We ran HSEsol on trigonal BaCd2P2 (P-3m1) and found that its average volume per atom is 24.8 Å^3/atom.

When monoclinic Ga2NbO5 (Cc) is calculated with hybrid DFT (HSE06), the average volume per atom is 11.8 Å^3/atom.

We ran DFT (r2SCAN) on hexagonal MnCuP (P-62m) and found that its average volume per atom is 13.5 Å^3/atom.

When Rb2KI2 (P3m1) is calculated with rev-vdW-DF2, the average volume per atom is 55.4 Å^3/atom.